B20 manganese monogermanide | DFT (r2SCAN) | formation energy -0.07 eV per atom
PtGeSe (Pca2₁) | DFT (r2SCAN) | formation energy -0.62 eV per atom